Calculated properties

* hexagonal BaMgAu [P-62m, #189]: DFT (r2SCAN) energy of formation -0.57 eV/atom
* tetragonal La2Mn3RhP4 [P-4m2, #115], substitutional Cu impurity at the Mn site (site 3 of 3), 1 of 9 replaced: WC (remark: doubtful: the result may owe much to the strain of another method's geometry) spin polarisation near the Fermi level -1.38 %, largest spin moment on one atom 2.379 μB
* Rh4Sn3As [Pm], Ni substituting for Rh (next to 1 As, 2 Rh and 5 Sn), 1 in 16: DFT (PBEsol) density of states within about 0.4 eV of the Fermi level 0.433 states/eV per atom
* Sc4C2SSe [P-6m2], P substituting for C, 1 in 8: HISS density of states within about 0.4 eV of the Fermi level 0.114 states/eV per atom
* (001)-oriented tetragonal Tl2CdGeS4 surface [I-42m, #121], thickness t = 6.5 Å: DFT (r2SCAN) surface energy 0.80 J/m2
* monoclinic Na4FeO3 [Cc, #9], neutral interstitial H, calculated in a cell of 48 atoms: hybrid DFT (HSE06) (remark: doubtful) computed widest gap near the Fermi level 1.173 eV
* FeIn2Se4 [I-4]: BEEF-vdW computed gap between filled and empty levels 0.000 eV
* YNiP2 [I-4m2], (100) surface, 9.4 Å film: MACE-MPA-0 (machine-learned potential) surface energy 1.55 J/m2
* Fe4PtNi3 [P4/mmm], Zn substituting for Ni (site 1 of 3), 1 in 12: r2SCAN+rVV10 density of states within about 0.4 eV of the Fermi level 0.614 states/eV per atom, spin polarisation near the Fermi level -54.50 %, net spin moment of the cell 55.44 μB, largest spin moment on one atom 3.020 μB
* rhombohedral ZnSnO3 [R32, #155]: AM05 mean electronic relative permittivity 4.585, long-wavelength refractive index (mean over directions) 2.141
* orthorhombic Co5Al3 [Cmmm, #65]: DFT (LDA) computed band gap 0.00 eV
* cubic Mg2ZrO4 [Fd-3m, #227], neutral Mg vacancy, calculated in a cell of 28 atoms: DFT (r2SCAN) computed widest gap near the Fermi level 4.405 eV, computed gap between filled and empty levels 0.025 eV